1. bare C54-phase TiSi$_2$(001), surface Ti atom (bonded to 8 Si, and to N of the adsorbate; 0.2 Å above the adsorbate-free surface's top heavy atom; one of 2 alike) beside intact adsorbed HfCp(NMe2)3, coverage 0.64 per nm²: RPBE ΔSCF on r2SCAN+rVV10 geometries (remark: its lab check passed, but had no case like this; the thin slab distorts; the surface is metastable, as it has a lower form; partly dissociated, with a bond stretched by over 18%; its calibration, in a metal, may not carry over) Ti 2p3/2 XPS peak position on a Fermi-referenced binding-energy scale calibrated with one measured line 454.08 eV
2. clean (100)-oriented TiN surface, surface Ti atom (bonded to 5 N, and to Cl of the adsorbate; 0.1 Å below the adsorbate-free surface's top heavy atom) beside intact adsorbed SiMe3Cl, coverage 0.86 per nm²: PBEsol ΔSCF on r2SCAN+rVV10 geometries (remark: its lab check passed, but had no case like this; its calibration, in a metal, may not carry over; at best metastable, as a reacted form is lower) Ti 2p3/2 XPS peak position on a Fermi-referenced binding-energy scale calibrated with one measured line 454.83 eV
3. hydroxylated anatase TiO$_2$(001) surface (4.7 terminal OH/nm²), Ti atom (in C6H18N3Ti; bonded to 3 N, and to O of the surface) of the adsorbed product of the step O-H* + Ti(NMe2)4 → O-Ti(NMe2)3* + HNMe2, coverage 0.78 per nm²: HSE06 ΔSCF on r2SCAN+rVV10 geometries (remark: its lab check passed, but had no case like this; the real surface's full reconstruction is left out; its calibration, in a metal, may not carry over; the product may have lower forms; less sure for a transition metal in a compound) E$_B$(Ti 2p3/2) (adsorbate-free surface E$_{vac}$ = 0, calibrated to one experimental line) 460.99 eV
4. Ti$_3$AlC(001)/amorphous HfO$_2$/Ti$_3$AlC(001), Ti atom (bonded to 1 O at 1.99 Å, 1 C at 2.10 Å and 3 Al at 2.75 to 3.11 Å; in the electrode's outer plane) in a stack: r2SCAN ΔSCF (remark: atoms' shifts narrowly missed their lab check; one small model of the interface; the stack's own moments are left out) Fermi-level-referenced Ti 2p3/2 binding energy (calibrated with one measured line) 454.76 eV, Ti 2p core-level shift relative to the mean binding energy inside the electrode 0.53 eV
5. amorphous InGaZnO4 with 6.9 OH per nm², Ti atom (in Cl3Ti; bonded to 3 Cl, and to 2 O of the surface) of the adsorbed product of the step O-H* + TiCl4 → O-TiCl3* + HCl, coverage 0.86 per nm²: r2SCAN ΔSCF on r2SCAN+rVV10 geometries (remark: its lab check passed, but had no case like this; one small patch, and a learned potential made the glass; the surface is metastable, as it has a lower form; its calibration, in a metal, may not carry over; the product may have lower forms; less sure, as electrons probably drifted into a level that the hole pulls down; less sure for a transition metal in a compound) E$_B$(Ti 2p3/2) (adsorbate-free surface E$_{vac}$ = 0, calibrated to one experimental line) 462.71 eV
6. Ru(0001)-(2×2) with 0.25 ML of O in hcp sites, Ti atom (in ITi; bonded to I, and to 2 O and 2 Ru of the surface) of reacted TiI4 (split into ITi (on O and Ru) and 3 × I (on Ru)), coverage 0.99 per nm²: PBEsol ΔSCF on r2SCAN+rVV10 geometries (remark: its lab check passed, but had no case like this; its calibration, in a metal, may not carry over; other products may be lower; less sure for a transition metal in a compound) Ti 2p3/2 XPS peak position on a Fermi-referenced binding-energy scale calibrated with one measured line 454.70 eV
7. TiN(001)/amorphous HfO$_2$/TiN(001), Ti atom (bonded to 1 O at 1.89 Å and 5 N at 2.05 to 2.16 Å; bonded to the added O; in the electrode's outer plane) at interstitial O (1.7 Å into the amorphous HfO2 from the electrode's outer plane) in a stack: LAK ΔSCF on r2SCAN geometries (remark: atoms' shifts narrowly missed their lab check; one small model of the interface; the stack has a lower, rebuilt form; includes a wider rearrangement of the stack; atoms move off their sites) Fermi-level-referenced Ti 2p3/2 binding energy (calibrated with one measured line) 455.23 eV, Ti 2p core-level shift relative to the mean binding energy inside the defect-free electrode 0.18 eV
8. bare Mo(110) slab, Ti atom (in ClTi; bonded to Cl, and to 4 Mo of the surface) of the adsorbed product of the step TiCl2* → TiCl* + Cl* (earlier: TiCl4 dissociates at its bond to Cl, then the fragment gives Cl to the face), coverage 0.89 per nm²: r2SCAN ΔSCF on r2SCAN+rVV10 geometries (remark: its lab check passed, but had no case like this; its calibration, in a metal, may not carry over; the product may have lower forms; less sure for a transition metal in a compound) Ti 2p3/2 XPS peak position on a Fermi-referenced binding-energy scale calibrated with one measured line 453.86 eV
9. amorphous Al2O3 between TiN(001) electrodes, Ti atom (bonded to 6 N at 2.09 to 2.12 Å; 4.2 Å into the electrode from the electrode's outer plane) in a stack: r2SCAN ΔSCF (remark: atoms' shifts narrowly missed their lab check; one small model of the interface; the stack has a lower, rebuilt form) Fermi-level-referenced Ti 2p3/2 binding energy (calibrated with one measured line) 455.18 eV, Ti 2p core-level shift relative to the mean binding energy inside the electrode 0.00 eV
10. amorphous HfO2 and amorphous SiO2 between TiN(001) electrodes with 1.7 more O per nm², Ti atom (bonded to 1 O at 1.70 Å and 5 N at 2.13 to 2.47 Å; bonded to the added O; 0.3 Å outside the electrode's outer plane against the amorphous SiO2) at interstitial O (2.0 Å into the amorphous SiO2 from the electrode's outer plane) in a stack: PBEsol ΔSCF on r2SCAN geometries (remark: atoms' shifts narrowly missed their lab check; one small model of the interface) Fermi-level-referenced Ti 2p3/2 binding energy (calibrated with one measured line) 456.22 eV, Ti 2p core-level shift relative to the mean binding energy inside the defect-free electrode 0.65 eV, Ti 2p core-level shift in the initial-state approximation, relative to the average for atoms inside the electrode in the absence of the defect 0.11 eV, Ti 2p final-state shift vs. the mean peak position in the electrode interior in the absence of the defect 0.54 eV